1. Sn4GeS3Te2 [R3m, #160], under biaxial strain of +1% in the (0001) plane: DFT-r2SCAN strain energy E_s 1.114 meV per atom, mean biaxial stress (tension positive) 0.692 GPa
2. tetradymite-type Sb2SeTe2 [R-3m, #166], uniaxial [11-20] strain of +2.25%: PBE+D4 strain energy E_s 2.781 meV per atom, uniaxial tensile stress (negative in compression) 1.296 GPa
3. ferroelectric TaLiO3, uniaxial [11-20] strain of -0.5%: CHGNet 0.3.0 (machine-learned potential) strain energy E_s 0.130 meV per atom, uniaxial tensile stress (negative in compression) -0.754 GPa
4. Ga10Mn2HfSr [Pmmm, #47], under biaxial strain of +1.2% in the (001) plane: MACE-MPA-0 (machine-learned potential) strain energy E_s 2.263 meV per atom, mean biaxial stress (tension positive) 1.594 GPa
5. orthorhombic tridymite (SiO2) [C2221, #20], uniaxial [001] strain of +2%: Tersoff (force field) strain energy E_s 0.894 meV per atom, uniaxial tensile stress (negative in compression) 0.810 GPa
6. TiZrGeSi3 [C2, #5], under biaxial strain of -1% in the (001) plane: SevenNet-0 (machine-learned potential) strain energy E_s 2.659 meV per atom, mean biaxial stress (tension positive) -2.734 GPa
7. RuIr [P4/mmm], +0.75% shear strain between [001] and [110]: MACE-MPA-0 (machine-learned potential) strain energy E_s 0.737 meV per atom, shear stress σ_s 2.208 GPa
8. CuSnO2, sheet, +1.6% uniaxial strain in its plane, at right angles to a shortest lattice vector: PET-OMAD-S (machine-learned potential) strain energy E_s 1.494 meV per atom, in-plane uniaxial stress (+ tensile, − compressive) 0.813 N/m
9. MoW3S4Se4 [Cm, #8], [001], [010] shear strain component = +4.5%: PET-OMat-S+D3(BJ) (machine-learned potential) strain energy E_s 9.421 meV per atom, shear stress σ_s 3.580 GPa
10. Li2F [P-3m1], +1.6% uniaxial strain along [11-20], other dimensions held: DFT-PBEsol strain energy E_s 0.296 meV per atom, uniaxial tensile stress (negative in compression) 1.173 GPa
11. ZnSn3O4 [Pmm2, #25], +3% biaxial strain in (001), no Poisson relaxation: PBE+D3 strain energy E_s 14.61 meV per atom, mean biaxial stress (tension positive) 4.090 GPa
12. ZrHfO4 [Pc, #7], under biaxial strain of +0.5% in the (010) plane: SevenNet-l3i5 (machine-learned potential) strain energy E_s 0.458 meV per atom, mean biaxial stress (tension positive) 1.236 GPa
13. ZnMg3O4 [Pm-3m, #221], uniaxial [110] strain of +1%: PBE+D3 strain energy E_s 0.822 meV per atom, uniaxial tensile stress (negative in compression) 2.641 GPa
14. C, two-dimensional crystal, ε_yy = +2%, other strain components zero, y in-plane and ⊥ shortest lattice vector: DFT-PBEsol (remark: doubtful: the k-mesh, or the interpolation on it, may be too coarse) strain energy E_s 10.33 meV per atom, in-plane uniaxial stress (+ tensile, − compressive) 6.545 N/m
15. CrNaP2S7 [C2, #5], under biaxial strain of +1.2% in the (001) plane: PET-OMat-S (machine-learned potential) strain energy E_s 1.363 meV per atom, mean biaxial stress (tension positive) 0.711 GPa
16. BiSb3Te6 [R3m, #160], -4.5% biaxial strain in (0001), no Poisson relaxation: CHGNet 0.3.0+D3(BJ) (machine-learned potential) strain energy E_s 38.84 meV per atom, mean biaxial stress (tension positive) -4.952 GPa
17. Al2Ga2In3As7 [R3m, #160], +1% biaxial strain in (0001), no Poisson relaxation: DFT-PBEsol strain energy E_s 2.212 meV per atom, mean biaxial stress (tension positive) 1.448 GPa
18. beta-CuCl, under biaxial strain of -1.5% in the (0001) plane: PET-OMat-S (machine-learned potential) strain energy E_s 1.625 meV per atom, mean biaxial stress (tension positive) -0.875 GPa
19. Ni2KSe2 [I4/mmm, #139], under biaxial strain of -1% in the (001) plane: PET-MAD-S 1.6 (machine-learned potential) strain energy E_s 0.430 meV per atom, mean biaxial stress (tension positive) -0.343 GPa
20. CuPt-ordered GaInAs2 [R3m, #160], under biaxial strain of +1.6% in the (0001) plane: PET-OMat-S (machine-learned potential) strain energy E_s 4.724 meV per atom, mean biaxial stress (tension positive) 1.742 GPa
21. In2PAs [P-4m2, #115], under biaxial strain of -1% in the (001) plane: GFN1-xTB (tight binding) strain energy E_s 1.070 meV per atom, mean biaxial stress (tension positive) -0.609 GPa
22. HfSn3O8 [P2/m], +2.4% biaxial strain in the (001) plane, other dimensions held: PET-MAD-S 1.6 (machine-learned potential) strain energy E_s 21.00 meV per atom, mean biaxial stress (tension positive) 10.81 GPa
23. Ru4Ge3Sn [R3], +2.4% biaxial strain in the (0001) plane: vdW-DF-cx strain energy E_s 16.80 meV per atom, mean biaxial stress (tension positive) 7.089 GPa
24. TiSnSe4, sheet, +2% biaxial strain in its plane: DFT-PBE strain energy E_s 6.003 meV per atom, mean normal membrane stress (tension positive) 1.315 N/m